amorphous InGaZnO4 of low density (4.75 g/cm³), 14 non-hydroxyl O atoms (those within 4 Å of the defect) at interstitial H (charge +1; as a hydroxyl; nearest metals Zn at 2.4 Å, Zn at 2.4 Å, Ga at 2.7 Å, In at 2.9 Å and Zn at 3.4 Å)
functional: r2SCAN
remark: not checked against measurements; a learned potential made the glass; without the cell's charged background, about 0.2 eV higher per unit of positive charge
average initial-state O 1s core-level binding energy shift relative to the same atoms in the defect-free structure: 0.15 eV